beta-gallium oxide, Ca_Ga-V_O associate, charge +1, on the Ga site with 4 O at 1.84 to 1.87 Å, the O site with 3 Ga at 1.84 to 1.94 Å and the Ga site with 6 O at 1.94 to 2.07 Å
functional: r²SCAN
remark: such values missed their lab check
initial-state O 1s core-level binding energy shift relative to the pristine crystal for an atom 1.8 Å from the defect center: 0.72 eV
initial-state O 1s core-level binding energy shift relative to the pristine crystal for an atom 2.3 Å from the defect center: 0.48 eV
initial-state O 1s core-level binding energy shift relative to the pristine crystal for an atom 2.6 Å from the defect center: 0.39 eV
initial-state O 1s core-level binding energy shift relative to the pristine crystal for an atom 2.9 Å from the defect center: -0.58 eV
initial-state ΔE_B(O 1s), defective minus perfect crystal, for a single atom 3.1 Å from the defect centre (lower signed value of 2 site types there): -0.59 eV
initial-state chemical shift of the oxygen 1s binding energy, referenced to the perfect lattice, for the atom with the higher value of 2 distinct kinds lying 3.1 Å from the centre of the defect: 0.59 eV

hydroxylated m-HfO₂(1̄11) surface (OH coverage: 2.3 nm⁻² terminal, 2.3 nm⁻² bridging), band of the Hf-O stretch of OH bonded to two Hf (mixed with the bend of OH bonded to two Hf; the higher in wavenumber of 2 such; one mode per cell) at the reacting site before the step O-HfCl3* + H2O → O-HfCl2(OH)* + HCl (earlier: HfCl4 binds at O-H and loses Cl as HCl), 1.3 nm² cell
functional: PBEsol
remark: such values missed their lab check in r2SCAN+rVV10; less sure, as it couples to atoms that were held
band position (harmonic approximation): 597 cm-1

β-Si₃N₄(0001) functionalized with NH₂ at 6.0/nm² and NH at 6.0/nm², band of the twist of NH2 bonded to Hf and Si (mixed with the wag of NH2 bonded to Hf and Si; one mode per cell) at the reacting site after the step N-H* + HfI4 → N-HfI3* + HI, 1.5 nm² cell
functional: r²SCAN+rVV10
remark: such values missed their lab check in r2SCAN+rVV10; the product may have lower forms
band position (harmonic approximation): 971 cm-1

SiO₂(101) (α-cristobalite, 4.9 single silanols/nm²), band of the O-H stretch of weakly hydrogen-bonded OH bonded to Si (the higher in wavenumber of 2 such; 3 modes per cell) at the reacting site before the step O-H* + Si(nPr)(OMe)3 → O-Si(nPr)(OMe)2* + MeOH, 1.6 nm² cell
functional: r²SCAN+rVV10
remark: not checked against measurements
infrared intensity I_⊥ (per cell, field perpendicular to the surface plane): 11 km/mol

Pt(MeCp)Me3 adsorbed on bare Si0.5Ge0.5(100), with buckled dimers (p(2×2)), coverage 0.82 per nm², intact
functional: r²SCAN+rVV10
remark: partly dissociated, with a bond stretched by over 18%; one random arrangement of the alloy; at best metastable, as a reacted form is lower in r2SCAN+rVV10
net QTAIM charge of the adsorbate: -0.39 e

surface obtained by adding 7.2 F atoms per nm² to bare Mo(110), recoil ejection of MoF from the surface, kick along the outward normal to the group MoF as a whole with ligands that it shared with its neighbours, which has 10 Mo-Mo, 1 Mo-F and 2 F-Mo bonds to the surface and whose Mo lies 1.40 Å below the highest atom, 0.84 nm² cell at 0 K, one trajectory after a recoil of 9.206 eV
functional: r²SCAN molecular dynamics
MoF center-of-mass kinetic energy along the surface normal at 14.59 fs: 7.62 eV
MoF center-of-mass kinetic energy along the surface normal at 30.01 fs: 5.44 eV
MoF center-of-mass kinetic energy along the surface normal at 47.19 fs: 4.17 eV
MoF center-of-mass kinetic energy along the surface normal at 65.82 fs: 3.17 eV
MoF center-of-mass kinetic energy along the surface normal at 90.7 fs: 2.06 eV
MoF center-of-mass kinetic energy along the surface normal at 120.12 fs: 1.30 eV

near-interfacial O_i defect in an a-Al₂O₃/a-In₃GaZn₂O₈ stack, 7.3 Å into the amorphous In3GaZn2O8 from interface 2, bonded to 1 In + 1 O + 1 Zn at charge +2, bonded to 2 In + 2 Zn at charge -2
functional: TASK
remark: one site in one model; a metastable level in HSE06; the glass itself may hold the carrier; the same calculation in HSE06 missed its lab check
trap energy E_T − E_V for the +1/0 transition, with respect to the a-In₃GaZn₂O₈ valence band: 0.03 eV
trap energy E_T − E_V for the 0/-1 transition, with respect to the a-In₃GaZn₂O₈ valence band: 0.74 eV
trap energy E_T − E_V for the -1/-2 transition, with respect to the a-In₃GaZn₂O₈ valence band: 0.55 eV

pristine tungsten (110) substrate, C atom (in C12H30MoN4; bonded to 3 H and N; one of 4 alike) of reacted Mo(NtBu)2(NMe2)2 (split into C10H24MoN3 (on W) and C2H6N (on W)), coverage 0.67 per nm²
functional: RPBE ΔSCF on r²SCAN+rVV10 geometries
remark: not checked against measurements; other products may be lower
core-level C 1s binding-energy shift (relative to C bonded to 3 H and N in gaseous Mo(NtBu)2(NMe2)2, after adding the adsorbate-free surface's work function): -0.84 eV